Calculations on BiSbS3 (No. 12) with PBEsol+D3(BJ) yield a theoretical bandgap energy of 0.86 eV.